Computed values

At the one-shot HSE06 on r²SCAN+rVV10 orbitals and geometries level, a vacuum-separated HfO2 (011) slab containing 3 cation layers and constructed from the monoclinic structure (space group P21/c) (bare) (remark: not checked against measurements) shows a surface energy per unit area (mean of both faces) of 1.71 J/m2 and an E_rel (reference: bulk monoclinic P21/c) of 1323.2 meV per cation.
According to r²SCAN on r²SCAN+rVV10 geometries, a free-standing (011) film of 8 cation layers cut from monoclinic (P21/c) ZrO2 (with 1 × (O added as a peroxide) on each face per 38 Å² cell) (remark: not checked against measurements) has a surface energy per unit area (mean of both faces, relative to the crystal and free O2 at 0 K) of 1.63 J/m2, a formation energy relative to monoclinic P21/c bulk and gas-phase O2 at 0 K of 482.2 meV per cation, a reaction energy per O added to the bare film as a peroxide from O2 (negative if favourable) of 0.095 eV and an unsigned vacuum potential jump ΔV_vac between opposite faces of 0.01 eV.